{"compound": "wet-etch reaction in which aqueous OH⁻ breaks the Si-Si bond of silicon modeled as a SiH2F-SiH3 cluster", "system": "3 additional explicit water molecules, 1 M etchant, associative mechanism", "method": "LC-ωPBE-D3(BJ)/SMD//B3LYP-D4", "remark": "this method missed its lab check; no saddle was found, so a constrained structure stands in for it; in ωB97M-V/SMD it lies below a neighboring minimum, so is no barrier from that side", "ΔG at 25 °C from the separated reactants to the first transition state (Si–O bond formation with hydrogen transfer) [kJ mol⁻¹]": 32.8}
{"compound": "the aqueous cleavage of the Ga-P bond of Ga(OH)2(H2O)-PH2 (a cluster model of GaP) by OH⁻", "system": "4 further explicit waters, etchant at 1 mol/L, hydrolysis", "method": "ωB97M-V/C-PCM//B3LYP-D4", "remark": "this method missed its lab check; the vibrations don't confirm a saddle; includes the metal's uptake of water; the metal may hold too few waters", "relative Gibbs free energy of TS1 (Ga-O bond making, Ga-P bond breaking, 25 °C, separated reactants = 0) [kJ mol⁻¹]": 21.9}
{"compound": "Si–F bond cleavage in SiH3-F via acid hydrolysis with H3O⁺ in water", "system": "3 additional explicit water molecules, 1 M etchant, associative mechanism", "method": "DLPNO-CCSD(T)/CBS//B3LYP-D4 plus ωB97M-V/SMD solvation", "remark": "this method missed its lab check; no saddle was found, so a constrained structure stands in for it; probably too high, as the hydronium must stay beside the bond", "G_rel of the 1st TS (forming Si–O bond, 25 °C, zero at separated reactants) [kJ mol⁻¹]": 52.4}
{"compound": "the aqueous cleavage of the Si-Si bond of SiF2-Si on an edge of a ten-atom cage cut from silicon and capped with H, as on a (100) face (a cluster model of silicon) by F⁻", "system": "3 further explicit waters, etchant at 1 mol/L, associative path", "method": "r²SCAN-D4/SMD//B3LYP-D4", "remark": "this method missed its lab check; no saddle was found, so a constrained structure stands in for it; in ωB97M-V/SMD it lies below a neighboring minimum, so is no barrier from that side", "G_rel of the 1st TS (forming Si–F bond, 25 °C, zero at separated reactants) [kJ mol⁻¹]": 28.5}
{"compound": "aqueous cleavage of the Si-N bond of Si(SiH3)(NH2)2-NHSiH3 (a cluster model of silicon-rich nitride) by HF with H3O⁺", "system": "3 extra explicit H2O, [preassociated etchant] = 1 M, associative mechanism", "method": "ωB97M-V/C-PCM//B3LYP-D4", "remark": "this method missed its lab check; in ωB97M-V/SMD it lies below a neighboring minimum, so is no barrier from that side", "G_rel of the 1st TS (forming Si–F bond, 25 °C, zero at separated reactants) [kJ mol⁻¹]": -24.3, "free energy of the H-transfer transition state TS3 relative to the isolated reactants at 25 °C [kJ mol⁻¹]": -69.2}
{"compound": "aqueous Si–N hydrolysis of the Si(OH)3-N(SiH3)2 cluster model of SiN_x with water as the attacking species", "system": "associative route in pure H₂O, 3 explicit waters in addition to the reactants", "method": "LC-ωPBE-D3(BJ)/SMD//B3LYP-D4", "remark": "this method missed its lab check; in ωB97M-V/SMD it lies below a neighboring minimum, so is no barrier from that side", "ΔG_TS1 vs. isolated reactants (Si–O bond making plus 2 H transfers, T = 25 °C) [kJ mol⁻¹]": 93.3}
{"compound": "the aqueous cleavage of the Si-Ge bond of SiH(GeH3)F-GeH3 (a cluster model of SiGe) by OH⁻", "system": "3 further explicit waters, etchant at 1 mol/L, associative path", "method": "ωB97M-V/SMD//B3LYP-D4", "remark": "this method missed its lab check; in ωB97M-V/SMD it lies below a neighboring minimum, so is no barrier from that side", "ΔG_TS1 vs. isolated reactants (Si–O bond making plus 2 H transfers, T = 25 °C) [kJ mol⁻¹]": 32.5}
{"compound": "GeF3–SiH3 + H2O (aqueous Ge–Si cleavage, SiGe cluster model)", "system": "associative route in pure H₂O, 3 explicit waters in addition to the reactants", "method": "PBE0-D3(BJ)/SMD//B3LYP-D4", "remark": "this method missed its lab check; no saddle was found, so a constrained structure stands in for it", "G_rel of the 1st TS (forming Ge–O bond, 25 °C, zero at separated reactants) [kJ mol⁻¹]": 22.6}
{"compound": "hydrolysis of the Ge-Ge bond in GeF3-GeH3 (a cluster model of germanium) in aqueous solution", "system": "associative route in pure H₂O, 3 explicit waters in addition to the reactants", "method": "LC-ωPBE-D3(BJ)/SMD//B3LYP-D4", "remark": "this method missed its lab check; no saddle was found, so a constrained structure stands in for it", "G_rel of the 1st TS (forming Ge–O bond, 25 °C, zero at separated reactants) [kJ mol⁻¹]": 31.1}
{"compound": "SiH2(OSiH3)–OSiH3 + H2O reaction in aqueous solution (Si–O cleavage, cluster model of hydrogen silsesquioxane)", "system": "associative route in pure H₂O, 3 explicit waters in addition to the reactants", "method": "r²SCAN-D4/SMD//B3LYP-D4", "remark": "this method missed its lab check; in ωB97M-V/SMD it lies below a neighboring minimum, so is no barrier from that side; the vibrations don't confirm a saddle", "G_rel of the 1st TS (forming Si–O bond, 25 °C, zero at separated reactants) [kJ mol⁻¹]": 43.1}
{"compound": "GeF3-OSiH3 + F⁻(aq) (Ge–O cleavage, SiGe oxide cluster model)", "system": "3 additional explicit water molecules, 1 M etchant, associative mechanism", "method": "ωB97M-V/C-PCM//B3LYP-D4", "remark": "this method missed its lab check; no saddle was found, so a constrained structure stands in for it; in ωB97M-V/SMD it lies below a neighboring minimum, so is no barrier from that side", "ΔG at 25 °C from the separated reactants to the first transition state (Ge–O bond formation with hydrogen transfer) [kJ mol⁻¹]": 42.6}
{"compound": "Si-O hydrolysis step in acidic wet etching of low-k OSG (modeled by the Si(CH3)2(OH)-OSi(OH)3 cluster) with aqueous H3O⁺", "system": "3 additional explicit water molecules, 1 M etchant, associative mechanism", "method": "ωB97M-V/C-PCM//B3LYP-D4", "remark": "this method missed its lab check; in ωB97M-V/SMD it lies below a neighboring minimum, so is no barrier from that side; probably too high, as the hydronium must stay beside the bond", "ΔG at 25 °C from the separated reactants to the first transition state (Si–O bond formation with hydrogen transfer) [kJ mol⁻¹]": 83.3}